fluorine-terminated m-HfO2(-111) with a F surface density of 18.3 nm⁻², reaction Hf(CF3COO)2* + 2 F* → Hf vacancy + HfF2(CF3COO)2(g) at a top Hf atom (originally bonded to 6 F; already out on the surface, 6.3 Å from its lattice site), 1.31 nm² supercell with the surface rebuilt
functional: rev-vdW-DF2//r²SCAN+rVV10
remark: not checked against measurements; the surface has many rebuilt forms, and lower ones may exist; the surface is metastable, as it has a lower form
E_des of the etch product: 2.93 eV